Calculated properties

orthorhombic Co1 La3 (space group #62), (100) slab, d$_{slab}$ = 3.5 Å
functional: SevenNet-l3i5 (machine-learned potential)
surface energy: 0.6 J/m²